formula & symmetry & case & method & remark & result \\
\hline
ordered Hf$_{0.5}$Zr$_{0.5}$O$_2$ & #4 & N dopant on an O site (N$_\text{O}$), ordered alloy structure, 2a position with a local environment of 2 Zr, 1 Hf and 1 O, site–neighbour distances averaging 2.21 Å & r²SCAN & - & Bader charge of the N atom in charge state -1 -1.67 e \\
one added water molecule (whole or as two hydroxyls) in amorphous In-Zn oxide (In:Zn = 1:1) & - & at a site beside a void where it rests at charge 0 as two hydroxyls, with O bonded to Zn at 1.98 Å, Zn at 2.08 Å, In at 2.32 Å, and O bonded to Zn at 2.03 Å, Zn at 2.03 Å, In at 2.24 Å, Fermi level at the conduction band minimum, against water vapour & HSE06 & a learned potential made the glass; not checked against measurements, and a related check on crystals missed; without dispersion; one site in one model; includes a lasting rearrangement of the glass & ΔE$_f$ (charge 0) -1.49 eV \\
As atom with a dangling bond and two back bonds to Ga near the boundary between Al$_2$O$_3$ and As-terminated (001) GaAs & - & 0.7 Å into the GaAs from interface 1, the upper As-terminated (001) face of GaAs against Al2O3, total charge +1, reaction: As-H + H on an anion → bare As + H2 & HISS & one path at one site in one model; the bonds that change differ from those named; not checked against measurements & energy of the initial structure minus the summed energies of a lone neutral dangling bond, a gas-phase H$_2$ molecule and a hole at the GaAs VB maximum 0.80 eV; energy of the transition structure minus the summed energies of a lone neutral dangling bond, a gas-phase H$_2$ molecule and a hole at the GaAs VB maximum 1.13 eV; E$_{final}$ − [E(isolated DB⁰) + E(H$_2$, gas) + E(h⁺ at GaAs VBM)] -1.12 eV \\
gas-phase dissociation Hf(MeCp)(NMe2)2⁺ → Hf(MeCp)(NMe2)⁺ (rearranged) + NMe2 & - & - & ωB97M-V//ωB97X-D3(BJ) & not checked against measurements & E$_{diss}$ at 0 K 4.18 eV \\
the gas-phase dissociation WHF → WF + H & - & - & CCSD(T)//ωB97X-D3(BJ) & not checked against measurements & bond dissociation energy (BDE) at 0 K 3.06 eV \\
amorphous Al2O3 with 7.2 OH per nm² & - & N atom (in C12H33HfN4; bonded to H, 2 C and Hf; donating an H bond to O) of reacted Hf(NEtMe)4 (turned into C12H33HfN4 (with H from the slab, on O)), coverage 0.45 per nm² & r2SCAN ΔSCF on r2SCAN+rVV10 geometries & not checked against measurements; one small patch, and a learned potential made the glass; the surface is metastable, as it has a lower form; other products may be lower & N 1s core-level shift relative to N bonded to 2 C and one Hf in gas-phase Hf(NEtMe)4 1.94 eV; initial-state term ΔE$_{init}$ of the N 1s binding-energy shift from N with 2 C and one Hf as nearest neighbours in Hf(NEtMe)4 vapour 2.18 eV; final-state component of ΔBE(N 1s) vs. N bound to 2 C and Hf in Hf(NEtMe)4(g) -0.24 eV \\
SrNbO$_3$/t-KNbO$_3$ (P4mm)/SrNbO$_3$ (001) junction with NbO$_2$-terminated electrodes at zero bias (short circuit) & - & 17 cation planes thick, ending in KO, cubic perovskite SrNbO3 strained to fit the film, abrupt single-domain model, polarity named as it started, at the interface that the polarization points away from & r2SCAN+rVV10 & not checked against measurements; the film lost most of its polarization as it relaxed & interfacial O–Nb contact density (O in the film, Nb in the electrode) 6.3 per nm²; length of the shortest contact between oxygen in the film and niobium in the electrode 1.85 angstrom; mean contact distance between the film's oxygen and the electrode's niobium atoms 1.85 angstrom; interfacial K–O contact density (K in the film, O in the electrode) 25.4 per nm²; length of the shortest contact between potassium in the film and oxygen in the electrode 3.02 angstrom; mean contact distance between the film's potassium and the electrode's oxygen atoms 3.02 angstrom \\
Ni diffusion along the Σ3 (111)[1-10] symmetric tilt grain boundary in fcc Al & - & - & r²SCAN & this method missed its lab check & Ni_Al–V_Al pair migration barrier along [1$\bar{1}$0] 1.00 eV; Ni_Al–V_Al pair migration barrier along [11$\bar{2}$] 1.00 eV; diffusion barrier of the Ni interstitial or interstitialcy along [1$\bar{1}$0] 0.71 eV; diffusion barrier of the Ni interstitial or interstitialcy along [11$\bar{2}$] 0.71 eV \\
La_Zr–V_O pair at the 180° domain wall lying in the (100) plane of the polar o-phase (Pca2₁) of ZrO$_2$ & - & with the tetragonal pattern reversed and the polar layers in register, charge +1, defect at (0, 0, 0) and (0.25, -0.25, -0.25) of the non-polar parent's cell, 3-fold O site, one defect per 51 Å² of wall & HSE06 on r2SCAN+rVV10 geometries & not checked against measurements; the wall slides freely from some places; the wall is held partway through a step, so it depends on the defects' spacing; uncorrected for its images' field, which can attract the wall & defect binding energy at the domain wall, where positive values favour binding 0.940 eV \\
monoclinic HfO2 & P21/c & F on O's site, threefold O site, charge +1, no free-carrier scattering, averaged over directions & PBEsol (partly with r2SCAN force constants) + T-matrix and Boltzmann transport & the same calculation in r2SCAN missed its lab check on dopants that give free carriers; the defect's scattering is probably a little low; the host's anharmonic force constants fit less well than usual & κ$_{ph}$ (T = 300 K, n$_{def}$ = 1 × 10¹⁷ cm⁻³) 13.1 W/mK; lattice thermal conductivity (LTC) with 1 × 10^18 defects/cm^3 at T = 300 K 13.1 W/mK; phonon thermal conductivity at 300 K and a defect density of 1 × 10¹⁹ cm⁻³ 13.1 W/mK; lattice thermal conductivity at 300 K for a defect concentration of 1 × 10²⁰ cm⁻³ 12.6 W/mK; lattice thermal conductivity at 300 K for a defect concentration of 1 × 10²¹ cm⁻³ 10.1 W/mK \\
amorphous HfAl & - & melt-quenched & PBEsol & a learned potential made the glass & DOS(E$_F$) 0.70 states/(eV atom); energy above the Cmcm crystal 0.193 eV/atom \\
a rearranged form of amorphous SiO2 with OH, after adsorbing 5.5 HF per nm² & - & 1.45 nm² cell & r2SCAN+rVV10 & a rebuilt layer, which a real surface needn't reach; from a provisional projection; one patch of a glass that a learned potential made & average F–Si ICOHP of added F bonded to 1 Si -8.70 eV; mean fluorine–silicon bond order (ICOBI) for added fluorine bound to 1 Si 0.64 \\
fcc Cu Σ13 (510)[001] symmetric tilt grain boundary containing Ti & - & solute coverage of one atom per 0.98 nm² & r²SCAN & only its sign was checked against measurements & ΔW$_{sep}$ per solute atom (Rice-Wang), solute at the most stable site of either fracture surface, negative for embrittlement 0.62 eV; ΔW$_{sep}$ (solute at its lowest-energy fracture-surface site) 0.10 J/m2 \\
isolated MgO(110) slab of 10 cation planes built from the B1 (Fm-3m) phase & - & 2×2 cell, with 1 × (3 O replaced by 2 N) on each face per 50 Å² cell & r2SCAN+rVV10 & not checked against measurements & mean cation q$_{Bader}$ (cation layer 1 from the surface, two-face average) 1.62 e; mean cation q$_{Bader}$ (cation layer 2 from the surface, two-face average) 1.64 e; mean cation q$_{Bader}$ (cation layer 3 from the surface, two-face average) 1.66 e; mean cation q$_{Bader}$ (cation layer 4 from the surface, two-face average) 1.67 e; mean cation q$_{Bader}$ (cation layer 5 from the surface, two-face average) 1.67 e \\
GaCl$_3$ on a clean silicon (100) surface, p(2×2) reconstruction with asymmetric (buckled) dimers & - & undissociated, 0.85 molecules/nm² & r2SCAN+rVV10 & partly dissociated, with a bond stretched by over 18%; at best metastable, as a reacted form is lower in r2SCAN+rVV10 & length of the shortest adsorbate-to-surface Ga-Si bond 2.40 angstrom; length of the shortest adsorbate-to-surface Cl-Si bond 2.26 angstrom; maximum adsorption-induced Ga–Cl bond length change 0.492 angstrom \\
isolated neutral Sr–Cd atom pair & - & state: lowest found, energy reference: free atoms & scalar-relativistic MP2 & not checked against measurements; less sure, as one determinant describes the pair poorly & interatomic potential at 1.6 Å 22.41 eV \\